Calculated properties

* HfFe2Al intermetallic [#225]: PBEsol unit-cell edge length a 5.952 Å, volumetric mass density 9.991 g/cm3, mean nearest-neighbour distance 2.577 Å, d_min(Hf–first shell) 2.577 Å, maximum first-shell Hf–neighbour separation r_max 2.577 Å
* HgZn3S3Te [#160]: r2SCAN unit-cell edge length a 3.981 Å, c lattice constant 40.30 Å, volumetric mass density 5.590 g/cm3, mean nearest-neighbour distance 2.411 Å, d_min(Zn–first shell) 2.335 Å, maximum first-shell Zn–neighbour separation r_max 2.642 Å
* RbKSrCr2O8 [#160], +4.5% biaxial strain in the (0001) plane: HSE06 unit-cell edge length a 6.003 Å, c lattice constant 21.05 Å, volumetric mass density 3.368 g/cm3, mean nearest-neighbour distance 1.857 Å, d_min(Cr–first shell) 1.594 Å, maximum first-shell Cr–neighbour separation r_max 1.643 Å
* Cd3Zn4SSe6 [Cm]: HSE06 unit-cell edge length a 13.74 Å, b 4.113 Å, c lattice constant 12.43 Å, volumetric mass density 5.247 g/cm3, mean nearest-neighbour distance 2.485 Å, lattice angle β of the conventional cell 95.73 degrees